Computed values

* CaI₂·2H₂O (No. 12): r2SCAN+rVV10 Wad on Ag(001) (r²SCAN+rVV10) 0.41 J/m², γ_int with Ag(001) (r²SCAN+rVV10) 1.02 J/m², wetting ratio with the silver (001) surface calculated using r2SCAN with the rVV10 van der Waals correction 0.16
* CuZn₂GaS₄ (No. 121): r2SCAN+rVV10 Wad on Ag(001) (r²SCAN+rVV10) 1.03 J/m²
* NaH₃Se₂O₆ (No. 14): r2SCAN+rVV10 Wad on Ag(001) (r²SCAN+rVV10) 0.35 J/m², γ_int with Ag(001) (r²SCAN+rVV10) 1.23 J/m², wetting ratio with the silver (001) surface calculated using r2SCAN with the rVV10 van der Waals correction 0.14
* Sc₂Si₂O₇ (No. 14), partner: Ag(001), face: (0 1 0): r2SCAN+rVV10 Wad on Ag(001) (r²SCAN+rVV10) 0.57 J/m², wetting ratio with the silver (001) surface calculated using r2SCAN with the rVV10 van der Waals correction 0.22, γ_int with Ag(001) (r²SCAN+rVV10) 1.98 J/m²
* Ba₂CuScO₄ (No. 123): r2SCAN+rVV10 Wad on Ag(001) (r²SCAN+rVV10) 0.49 J/m², γ_int with Ag(001) (r²SCAN+rVV10) 1.91 J/m², wetting ratio with the silver (001) surface calculated using r2SCAN with the rVV10 van der Waals correction 0.19
* Zn₂GeS₄ (No. 82), partner: Ag(001): r2SCAN+rVV10 Wad on Ag(001) (r²SCAN+rVV10) 0.97 J/m², wetting ratio with the silver (001) surface calculated using r2SCAN with the rVV10 van der Waals correction 0.38, γ_int with Ag(001) (r²SCAN+rVV10) 1.05 J/m²
* TaNbO₂N₂ (No. 4), partner: Ag(001): r2SCAN+rVV10 Wad on Ag(001) (r²SCAN+rVV10) 1.01 J/m², wetting ratio with the silver (001) surface calculated using r2SCAN with the rVV10 van der Waals correction 0.39
* BaTi₂O₅ (No. 5): r2SCAN+rVV10 Wad on Ag(001) (r²SCAN+rVV10) 0.56 J/m², γ_int with Ag(001) (r²SCAN+rVV10) 1.92 J/m², wetting ratio with the silver (001) surface calculated using r2SCAN with the rVV10 van der Waals correction 0.22